Simulation summary

We ran PBE+D3(BJ) on a sheet of Br2LaZr (space group R3m, rhombohedral) (1-layer-thick film) and found that its mean nearest-neighbour distance is 2.917 Å, its height difference Δz between the highest and lowest atoms is 6.701 Å and its lattice parameter a is 3.698 Å.